Simulation summary

Zn₂YGe [#123], (001) biaxial strain, ε = +2.4%
functional: HSE06
DOS within ~0.2 eV of E_F: 0.242 states/eV per atom
average band velocity magnitude at E_F: 10.51 10⁵ m/s
energy relative to the unstrained structure: 12.30 meV atom⁻¹
mean in-plane normal stress in the tension-positive convention: 4.129 GPa

In₄AuCu [#123]
functional: LDA
DOS within ~0.2 eV of E_F: 0.346 states/eV per atom

Ti₃Ge [#223], lattice fixed to that of Ti₃Sn
functional: PBEsol
DOS within ~0.2 eV of E_F: 1.673 states/eV per atom
largest local spin magnetic moment μ_spin: 0.000 μ_B

InZr₃N [#47]
functional: LDA
DOS within ~0.2 eV of E_F: 0.688 states/eV per atom

ScPtC2 [P4/nmm]
functional: PBEsol
DOS within ~0.2 eV of E_F: 0.285 states/eV per atom

YInSe2 [R-3m], on the lattice of ScInSe2
functional: LDA
DOS within ~0.2 eV of E_F: 0.089 states/eV per atom

AlNbSc₂C [#123], lattice fixed to that of Sc₂ZrAlC
functional: r2SCAN+SOC
DOS within ~0.2 eV of E_F: 0.539 states/eV per atom

FeCr₃Mo₂ [#166], uniaxially strained by -1.5% along [112̄0]
functional: PBEsol
DOS within ~0.2 eV of E_F: 1.426 states/eV per atom
energy relative to the unstrained structure: 2.402 meV atom⁻¹
uniaxial stress (+ tensile, − compressive): -4.399 GPa

Ga₂ScY [#38]
functional: r2SCAN
DOS within ~0.2 eV of E_F: 0.723 states/eV per atom
average band velocity magnitude at E_F: 3.019 10⁵ m/s

Pt₂TaSSe₅ [#156]
functional: r2SCAN
DOS within ~0.2 eV of E_F: 0.241 states/eV per atom

VAl [P21/m]
functional: PBEsol
DOS within ~0.2 eV of E_F: 0.714 states/eV per atom
average band velocity magnitude at E_F: 2.614 10⁵ m/s
orientationally averaged unscreened plasma frequency: 3.536 eV
ρ × λ (directional average): 13.09 10⁻¹⁶ Ω m²

InAg₂CaS₄ [#121]
functional: HSEsol
DOS within ~0.2 eV of E_F: 0.143 states/eV per atom